Simulation summary

Within HSE, wurtzite HgS is found to have a computed energy band gap of 0.46 eV. In experiments on HgS (trigonal), the band gap is 2.0 eV (approximate value). Within optPBE-vdW, Li2Rh3 (space group R-3m) is found to have a volume of 14.5 Å³/atom. Within PET-MAD-S 1.6 (machine-learned potential), Sb4Sc2Zn (space group P-4m2) is found to have a Voigt–Reuss–Hill shear modulus of 28.16 GPa, a VRH-averaged elastic modulus E of 73.34 GPa, a C11 of 115.6 GPa, a C12 of 60.72 GPa, a C13 of 46.65 GPa and a C33 of 60.23 GPa. Within PET-OMat-S+D3(BJ) (machine-learned potential), C14H4S12 (space group P-1) (under biaxial strain of +2.4% in the (010) plane, other dimensions fixed) is found to have a strain energy per atom of 2.606 meV atom⁻¹ and an average of the two in-plane principal stresses (tension taken as positive) of 0.978 GPa. Nb5WMn4 (space group P4/mmm) was studied in PET-OMat-S (machine-learned potential), where its volume equals 15.1 Å³/atom. Within B3PW91, IrLu3O6 (space group R-3) (with the lattice vectors of Sc3IrO6) is found to have a computed energy band gap of 4.45 eV. IrNi5 (space group C2/m) (uniaxial strain ∥ [001]: +1.6%) was studied in GGA-PBEsol, where its electronic density of states near the Fermi level (within about 0.2 eV) equals 1.747 states/eV per atom, its spin polarization near E_F equals -33.15 %, its highest spin moment of any atom equals 0.593 μB, its strain energy per atom equals 2.376 meV atom⁻¹ and its uniaxial stress σ (positive in tension) equals 4.277 GPa. PdSi2 (space group I4/mmm) was studied in OFR2, where its computed energy band gap equals 0.00 eV. scheelite CaO4W was studied in WC, where its computed energy band gap equals 4.00 eV. rock-salt HgTe (space group Fm-3m) was studied in WC, where its electronic density of states near the Fermi level (within about 0.2 eV) equals 0.563 states/eV per atom and its Fermi velocity averaged over the Fermi surface equals 8.462 10⁵ m/s. CuCoC4N4Se4 (space group I-4) was studied in HSE (remark: doubtful), where its computed energy band gap equals 0.27 eV. Within r²SCAN, NaCrSe2 (space group P-3m1) (remark: without LO-TO splitting) is found to have a highest Γ-point phonon frequency of 284 cm-1.